Simulation summary

* two-atom system of uncharged Mg and Re in free space, lowest-energy electronic solution found, head-on encounter, energy as ECM: scalar-relativistic CCSD(T) (remark: not checked against measurements; lacks spin-orbit coupling, which matters here) internuclear separation at closest approach for E = 3 eV 2.000 Å, internuclear separation at closest approach for E = 10 eV 1.621 Å, internuclear separation at closest approach for E = 30 eV 1.315 Å, internuclear separation at closest approach for E = 100 eV 1.023 Å